DFT results

Sr₃AgZn₃ in C2/m, monoclinic was studied in DFT (r2SCAN), where its maximum ρλ over the transport axes equals 46.4 ×10⁻¹⁶ Ω m².
Within DFT (r2SCAN), SrNb₄O₆ in P4/mmm, tetragonal is found to have a maximum ρλ over the transport axes of 508 ×10⁻¹⁶ Ω m².
Within DFT (r2SCAN), Hf₃Rh₂Pd₂ in C2/m, monoclinic is found to have a maximum ρλ over the transport axes of 24.1 ×10⁻¹⁶ Ω m².
Within DFT (r2SCAN), HfFeIr in Imma, orthorhombic is found to have a maximum ρλ over the transport axes of 18.3 ×10⁻¹⁶ Ω m² and a degree of spin polarization of the current of -3 %.
InSnO2 in R-3m was studied in DFT (r2SCAN), where its maximum ρλ over the transport axes equals 166 ×10⁻¹⁶ Ω m².
Tl₂Cr₂VSe₆ in C2/m, monoclinic was studied in DFT (r2SCAN), where its maximum ρλ over the transport axes equals 110 ×10⁻¹⁶ Ω m² and its degree of spin polarization of the current equals 43 %.
Within DFT (r2SCAN), Rh₂IrGe₄ in C2/m, monoclinic is found to have a maximum ρλ over the transport axes of 35.9 ×10⁻¹⁶ Ω m².
Ta₄MoIr₅ in P4/mmm, tetragonal was studied in DFT (r2SCAN), where its maximum ρλ over the transport axes equals 10.1 ×10⁻¹⁶ Ω m².